crystal & symmetry & case & theory & lattice constant a [Å] & c [Å] & mean distance between the dopant and the closest atom [Å] & volume change per atom [%] \\
\hline
IrRb$_{2}$CsO$_{4}$ & I$\bar{4}$m2, #119 & $\mathrm{N_{O}}$ center, 1-in-16 replacement & r2SCAN meta-GGA & 6.619 & 7.681 & 1.715 & 0.407 \\